When Y4InSe3 in Cmmm, orthorhombic is calculated with r2SCAN+rVV10, the Fermi-level density of states is 0.39 per eV per atom. When AgSnP14 in Pnma, orthorhombic is calculated with r2SCAN, the mean Bader charge on silver atoms is 0.25 e, the mean Bader charge on tin atoms is 0.80 e and the mean Bader charge on phosphorus atoms is -0.07 e. We ran r2SCAN on RuIrZnGa in F-43m, cubic and found that its mean Bader charge on ruthenium atoms is -0.30 e, its mean Bader charge on iridium atoms is -0.94 e, its mean Bader charge on zinc atoms is 0.53 e and its mean Bader charge on gallium atoms is 0.70 e. When La4Ir2Au5 in P2/m, monoclinic is calculated with r2SCAN, the width of the hyperbolic region is 0.00 eV and the mean imaginary part of the interband dielectric function from 800 to 2500 nm is 32. We ran r2SCAN on ScZrPt6 in P4/mmm, tetragonal and found that its incompressibility is 230 GPa. When CsTl2WCl8 in P2/m, monoclinic is calculated with r2SCAN+U+rVV10, the energy separation to the next valence band of the same spin is 0.14 eV. We ran r2SCAN on BaCu2Al2 in I4/mmm, tetragonal and found that its average volume per atom is 21.6 Å³/atom. When MnRh5Se8 in F-43m, cubic is calculated with HSE06, the calculated VBM–CBM gap is 0.62 eV. We ran r2SCAN on Mg3Pd7 in C2/m, monoclinic and found that its ⟨V_Bader⟩(Mg) is 5.4 Å3 and its ⟨V_Bader⟩(Pd) is 19.5 Å3. When RhSbS4 in C2/m is calculated with r2SCAN+rVV10, the mean Bader charge on rhodium atoms is 0.64 e, the mean Bader charge on antimony atoms is 1.65 e and the mean Bader charge on sulfur atoms is -0.57 e. We ran r2SCAN on YNi3Rh2 in Cmmm and found that its 400–700 nm absorption cross section per volume of a sphere in water in the small-particle limit is 14 μm²/μm³ and its 700–1350 nm absorption cross section per volume of a sphere in water in the small-particle limit is 3.5 μm²/μm³. We ran r2SCAN on MoNi5Pt6 in Immm, orthorhombic and found that its Mo 4d electron count per atom (filled states) is 5.1, its molybdenum 4d band centre (filled states only, Fermi level at zero) is -3.70 eV, its Ni 3d electron count per atom (filled states) is 8.8, its nickel 3d band centre (filled states only, Fermi level at zero) is -1.93 eV, its Pt 5d electron count per atom (filled states) is 8.9 and its platinum 5d band centre (filled states only, Fermi level at zero) is -3.98 eV. We ran r2SCAN on La2Pt4Ga3Sn in P-4m2, tetragonal and found that its plasma energy is 4.33 eV, its root-mean-square Fermi velocity is 5.44 ×10⁵ m/s, its bulk resistivity × electron mean free path is 14.9 ×10⁻¹⁶ Ω m², its plasma frequency along the direction where it is lowest is 2.78 eV, its largest intraband plasma frequency is 4.92 eV and its electrical resistivity times electron mean free path (ρ·λ) for transport along the best axis is 11.5 ×10⁻¹⁶ Ω m². We ran r2SCAN on Sc6SbAs3S2 in C2/m and found that its elastic constant C11 is 190 GPa, its elastic constant C12 is 35.0 GPa, its elastic constant C13 is 38.9 GPa, its elastic constant C22 is 164 GPa, its elastic constant C23 is 68.1 GPa and its elastic constant C33 is 161 GPa. When TlReCl6 in R-3, rhombohedral is calculated with r2SCAN+rVV10, the Tl 6s PDOS at E_F (states/eV/Tl atom) is 0.088, the Tl 6p PDOS at E_F (states/eV/Tl atom) is 0.057, the Re 5d PDOS at E_F (states/eV/Re atom) is 2.15 and the Cl 3p PDOS at E_F (states/eV/Cl atom) is 0.38. When MgV2Ru3 in P4/mmm is calculated with r2SCAN, the V_zz at the Mg nucleus is 0.11 ×10²¹ V/m², the Mg quadrupolar asymmetry parameter η_Q is 0.00, the Mg NQCC (absolute value) is 0.528 MHz, the highest zero-field quadrupole resonance frequency of the Mg nuclei is 0.158 MHz, the V_zz at the V nucleus is 1.59 ×10²¹ V/m² and the V quadrupolar asymmetry parameter η_Q is 0.00.